First-principles data

Calculations on Si on Sc's site at the antiphase boundary on (111) in Al3Sc [Pm-3m] (with a shift of 1/2[1-10]) with r²SCAN (VASP) yield a Bader charge of Si (on the site nearest the fault plane) of -1.5 e, a shortest Si-Al distance (on the site nearest the fault plane) of 2.731 Å, a displacement of Si off its site (on the site nearest the fault plane) of 0.38 Å, a Bader charge of Si (far from the fault) of -1.6 e, a shortest Si-Al distance (far from the fault) of 2.631 Å and a displacement of Si off its site (far from the fault) of 0.35 Å.
With LC-ωPBE-D3(BJ)/SMD//B3LYP-D4, we obtain for Si–Sn bond cleavage in Si(OH)3-SnH3 (a cluster model of SiGeSn) by HF2⁻ in aqueous solution (plus 3 explicit H2O, etchant conc. 1 M, proceeding associatively) (remark: this method missed its lab check) a Gibbs energy barrier at 25 °C (largest rise from the reactants or any minimum reached first) of 48.9 kJ/mol and a log10 of the Eyring rate per bond in s⁻¹ (25 °C, 1 mol/L of etchant) of 4.2.
Calculations on a peroxide center from intrinsic hole trapping in amorphous InGaZnO4 (q = +2) (on atoms within a few Å of an O site at the VBM, initially bonded to Ga (1.87 Å), Zn (1.94 Å) and Zn (2.07 Å)) with HISS (remark: a learned potential made the glass; not checked against measurements, and a related check on crystals missed; one site in one model) yield a transition level below conduction band (+2/0) of 1.94 eV and a transition level above valence band (+2/0) of 1.45 eV.
With rev-vdW-DF2, we obtain for a fully strained (unrelaxed in-plane) epitaxial Nb layer on Pt(110) (remark: the same calculation in r2SCAN+rVV10 missed its lab check on wetting) an energy per atom to add monolayer 1 from the unstrained bulk metal (negative if it wets) of -0.87 eV, an energy per atom to add monolayer 2 from the unstrained bulk metal of 0.25 eV, an energy per atom to add monolayer 3 from the unstrained bulk metal of 0.05 eV, a change in surface energy from the first monolayer, against the bulk metal of -1.27 J/m² and an energy per atom to bury the first monolayer under the substrate's top layer of -1.16 eV.
With RPBE at r²SCAN's lattice, we obtain for O at an interstitial site in zinc-blende SiGe [F-43m, no. 216] (alloy with long-range order, defect charge 0, defect symmetry Cs) a bond length O-Si (at the defect, 64-site cell, one k-point) of 1.627 Å.
With r²SCAN-D4//ωB97X-D3(BJ), we obtain for the gas-phase dissociative electron attachment e⁻ + RuOF3 → RuF3 + O⁻ (remark: not checked against measurements) a thermochemical threshold energy at 0 K of 2.97 eV.
Calculations on 12.5% Si-substituted polar orthorhombic HfO2 (Pca21) with layer-by-layer dopant filling of adjacent cation planes normal to a (zero stress, Hf28Si4O64 supercell, single domain, axis 1 ∥ long axis, axis 3 ∥ P (fluorite reference)) with HSE06 (remark: not checked against measurements) yield a piezoelectric constant e33 of -1.13 C/m², a piezoelectric constant e31 of -1.81 C/m², a piezoelectric constant e32 of -1.17 C/m², a piezoelectric constant e15 of -0.30 C/m² and a piezoelectric constant e24 of 0.66 C/m².
Calculations on Al2O3/Al0.25Ga0.75N(0001) interface with a nearby nitrogen vacancy (1.5 Å from interface 1 toward the Al0.25Ga0.75N bulk, Ga-polar Al0.25Ga0.75N(0001) in contact with Al2O3, site with 1 Al, 3 Ga nearest neighbours) with r²SCAN (remark: one site in one model; one charge is only metastable; the defect moves or rebonds away from this site; the same calculation in HSE06 missed its lab check) yield a transition level above valence band of Al0.25Ga0.75N (+1/0) of 3.55 eV and a transition level above valence band of Al0.25Ga0.75N (+1/-1) of 3.16 eV.